HSE06 run on Sr2Ru3O8 in C2/m, no. 12 finished: largest spin moment on one atom = 1.393 μB
r2SCAN+D3(BJ) run on YZnPS in R-3m, no. 166 finished: calculated smallest direct gap = 1.462 eV
HSE06 run on Zr3ZnO in Cmcm, no. 63 finished: volume = 17 Å³/atom
HSE12 run on NbNiCuAl in F-43m, (110) surface, 4.2 Å film finished: work function = 4.2 eV
r2SCAN run on Ti2Pt3Zn2 in R-3m, Al substituting for Zn, 1 in 8 finished: density of states within about 0.4 eV of the Fermi level = 0.524 states/eV per atom
PBEsol run on RhIrPt2 in F222 finished: density of states within about 0.4 eV of the Fermi level = 1.357 states/eV per atom, shear modulus (Hill average) = 142.7 GPa, Young's modulus (Hill average) = 372.0 GPa, energy of mixing from RhPt3 and RhIr3 in the I4/mmm structure = 30.28 meV/atom, Poisson's ratio (Hill average) = 0.304, longitudinal speed of sound in a polycrystal = 5.059 km/s
PBEsol run on Ga4NP2As(11-20) in P3m1, no. 156, 7.4 Å thick layer finished: calculated band gap = 1.1 eV
HSE06 run on Ru4Rh(10-11) in P-3m1, no. 164, 9.3 Å thick layer (remark: doubtful: it includes the strain energy of another functional's geometry) finished: surface energy = 3.3 J/m2
MS-B86bl run on ordered Ba0.75Sr0.25Mg2 in P3m1, no. 156 finished: density of states within about 0.4 eV of the Fermi level = 0.778 states/eV per atom
LDA run on MgIn2SnAs4 in I-42m, no. 121, Ga_Mg defect, site fraction 1/4 (remark: doubtful: it includes the strain energy of another functional's geometry) finished: substitution energy = 0.9 eV
HISS run on Sb4Te3 in R-3m, Ta substituting for Sb (6-fold site), 1 in 16 (remark: doubtful: the moment doesn't fit the electron count, so bands are partly filled on this k-mesh) finished: calculated gap between filled and empty levels = 0.000 eV, net spin moment of the cell = 2.5 μB, largest spin moment on one atom = 1.552 μB
LDA run on Zr2CoNiBi2 in P-4m2, no. 115 finished: density of states within about 0.4 eV of the Fermi level = 0.491 states/eV per atom